titanium arsenide (P-6m2) ((0001) in-plane biaxial strain of -3%) was studied in HSE12s, where its cell volume per atom equals 16.5 Å^3/atom. Within PBEsol, MgPbHg2S4 (Cm) is found to have a cell volume per atom of 26.4 Å^3/atom. Within GFN1-xTB (tight binding), AlB4N5 (Imm2) is found to have a speed of sound (shear waves, polycrystal) of 8.102 km/s and a θ_D from elastic constants of 1400 K. Within HSE06, CuCrSe4 (P2/m) (at the lattice parameters of CrAuSe4) is found to have a net magnetic moment μ of 0.00 μB per atom.